DFT results

PBEsol run on rock-salt PbSe in Fm-3m, (110) surface, 4.3 Å film finished: ionization energy = 4.80 eV
PBEsol run on CoCuSi2 in Pmn21, (010) surface, 15.5 Å film finished: average distance from each atom to its closest neighbor = 2.286 angstrom, z_max − z_min of the slab's atomic positions = 14.30 angstrom, shortest interatomic distance = 2.229 angstrom
LDA run on (10-10) trigonal RhRu2 surface in P-3m1, 11.7 Å slab finished: density of states N(E) averaged over approximately E_F ± 0.2 eV = 1.220 states/eV per atom
PBEsol run on (11-20) trigonal CoPdNi surface in P3m1, 3.9 Å slab finished: net magnetization = 1.03 μB per atom
PBE+D3(BJ) run on monoclinic HfSn3S4Se4 in Pm, sheet, 2-layer finished: calculated E_gap = 0.29 eV
HSE03 run on tellurium (Te), (0001) film, approximately 12 Å thick, with S on the outermost Te sites finished: calculated E_gap = 0.00 eV
PBE run on (010) orthorhombic PtNiSn2 surface in Pnnm, 3.5 Å slab finished: surface energy γ = 0.93 J/m^2
PET-OMAD-S+D3(BJ) (machine-learned potential) run on monoclinic YBi2SbS6 in Cm finished: incompressibility = 43 GPa
PBE+D3(BJ) run on hexagonal NbWS2Se2 in P-6m2 finished: heat of formation = -0.88 eV/atom
PBEsol run on ZrTaB4 in P6/mmm, Hf substituting for Zr, 1 in 4 finished: ΔE_sub = 0.02 eV
PBE+D3(BJ) run on triclinic In6AlP2As5 in P1, neutral missing In atom (site 6 of 6), periodic cell with 28 atoms (remark: doubtful) finished: net μ_spin per cell = 0.444 μ_B, highest spin magnetic moment among all atomic sites = 0.279 μ_B
PBEsol run on (110) B2 RhIn surface, 9.0 Å slab finished: surface energy γ = 1.29 J/m^2
LDA run on trigonal Hf3SnS8 in P-3m1 (remark: doubtful: it includes the strain energy of another functional's geometry) finished: mixing enthalpy with respect to P-3m1 HfS2 and P-3m1 SnS2 = 51.83 meV per atom
MACE-MPA-0 (machine-learned potential) run on monoclinic CaZrCo4Si4 in C2/m finished: cell volume per atom = 14.2 Å^3/atom
PET-MAD-S 1.6 (machine-learned potential) run on monoclinic ordered W0.5Mo0.5Si2 in C2/m (remark: without LO-TO splitting) finished: maximum zone-center phonon frequency (no LO-TO splitting) = 435 1/cm
MACE-MPA-0 (machine-learned potential) run on monoclinic ordered Ge0.5Si0.5O2 in C2 finished: cell volume per atom = 16.5 Å^3/atom
PET-OMat-S (machine-learned potential) run on hexagonal Hf3Nb2Ga3 in P63/mcm, neutral missing Nb atom, 32-atom simulation cell, with respect to the elemental phases finished: defect formation energy = 2.57 eV
PBEsol run on monoclinic GaAl3SbAs3 in Pm finished: incompressibility = 66 GPa
LAK run on WMoS4 in C2/m, sheet, 1 layer finished: ionization energy = 6.03 eV
LDA run on (10-10) trigonal TiMoN2 surface in P-3m1, 4.9 Å slab finished: electron work function = 4.30 eV
r2SCAN run on Ge3Sn in P3m1, (11-20) surface, 4.2 Å film, hydrogen-capped finished: CBM depth below vacuum = 2.68 eV
PET-MAD-S 1.6 (machine-learned potential) run on orthorhombic W2MoGeSi5 in Fmm2 finished: isotropic shear modulus μ (Hill approximation) = 165.1 GPa, Young's modulus (Voigt–Reuss–Hill average) = 384.7 GPa, Poisson's ratio (Voigt–Reuss–Hill average) = 0.165, polycrystalline P-wave velocity = 6.692 km/s, v_t (polycrystal) = 4.238 km/s, Θ_D (elastic) = 581.7 K
LDA run on trigonal B6P5N in P31m (remark: doubtful: it includes the strain energy of another functional's geometry) finished: mixing enthalpy with respect to P63mc BN and P63mc BP = 170.3 meV per atom
PBEsol run on hexagonal HfMoN2 in P-6m2 finished: elastic constant C13 = 175.8 GPa, elastic constant C33 = 655.8 GPa, elastic constant C44 = 192.5 GPa, Poisson's ratio (Voigt–Reuss–Hill average) = 0.242, polycrystalline P-wave velocity = 6.991 km/s, v_t (polycrystal) = 4.078 km/s